{"compound": "α-cristobalite SiO2(101) with 4.9 single silanols per nm²", "system": "reaction O-H* + SiCl4 + pyridine → O-SiCl3* + pyridine·HCl (first ligand exchange), 1.63 nm² cell", "method": "r2SCAN+rVV10", "calculated gap of the thin slab with its surface states (before the step) [eV]": 6.71, "calculated gap of the thin slab with its surface states (after the step, with any gaseous product gone) [eV]": 6.51}
{"compound": "bilayer of HfSSe (S-Hf-Se from the bottom) on HfSSe (Se-Hf-S from the bottom) in AcB BcA stacking", "system": "stacking listed bottom to top, anions in uppercase", "method": "optB86b-vdW", "remark": "not checked against measurements; sensitive to the choice of valence shells", "energy relative to AcB CaB stacking [meV per unit cell]": 61.41, "interlayer spacing between the facing atomic planes [Å]": 3.496}
{"compound": "second transition state in the aqueous cleavage of the Si-O bond of Si(NH2)2(OH)-OSiH3 (a cluster model of silicon oxynitride) by H3PO4 with H3O⁺", "system": "3 further explicit waters, etchant at 1 mol/L, its parts already together, associative path; at this point: H transfer", "method": "ωB97M-V/SMD//B3LYP-D4", "Si-O Wiberg bond order (bond to the leaving group)": 0.70, "intrinsic atomic orbital charge on the central Si [e]": 1.82, "intrinsic atomic orbital charge on the leaving O [e]": -1.01}
{"compound": "gas-phase dissociative ionization e⁻ + Si(nBu)Cl3 → SiCl3 + nBu⁺ (rearranged) + 2 e⁻", "method": "CCSD(T)//ωB97X-D3(BJ)", "remark": "not checked against measurements", "thermochemical threshold energy at 0 K [eV]": 11.09}
{"compound": "hafnon (hafnium(IV) silicate)", "system": "Na-for-Si substitution, μ_i = μ_i(pure element) for every species", "method": "HSE06", "remark": "not checked against measurements", "formation energy with Fermi level in mid gap [eV]": 8.50, "most stable charge with Fermi level in mid gap [e]": -3, "formation energy with Fermi level at valence band top (charge +3) [eV]": 7.29, "formation energy with Fermi level at valence band top (charge +2) [eV]": 8.39, "formation energy with Fermi level at valence band top (charge +1) [eV]": 9.65, "formation energy with Fermi level at valence band top (charge 0) [eV]": 11.43}
{"compound": "NiCl2(10-14) surface", "system": "ligand transfer Cl* + Sn(acac)2 → acac* + SnCl(acac), which hands acac to a top Ni atom (originally bonded to 5 Cl), surface unit cell of 1.44 nm²", "method": "r2SCAN+rVV10", "remark": "crowded by its periodic images", "zero-point correction to the adsorption energy before reaction [eV]": 0}
{"compound": "bare (111)-oriented gold surface", "system": "ordered monolayer of the carboxylic acid C3H6O2 (R-COOH → RCOO* + ½ H2, R = ethyl)", "method": "optB88-vdW on rev-vdW-DF2 geometries", "remark": "this kind of calculation missed its lab check; without the herringbone reconstruction", "packing density with the lowest energy per molecule (out of 3.92, 4.58 and 5.49) [molecules/nm²]": 4.58}
{"compound": "baddeleyite (zirconium(IV) oxide)", "system": "C-N pair (C_O–N_O), charge +2, spin 1/2, on the O site with 3 Zr at a mean 2.09 Å and the O site with 3 Zr at a mean 2.09 Å, about C1 symmetry, nucleus: O with 4 Zr at 2.13 to 2.29 Å, 2.61 Å from the atom with the most spin", "method": "r2SCAN on HSE06 geometries", "remark": "in a test radical the isotropic part was over 25% off the all-electron value", "isotropic ¹⁷O hyperfine coupling a [MHz]": -13.1, "axial ¹⁷O hyperfine coupling b (A∥ = a + 2b) [MHz]": -2.65}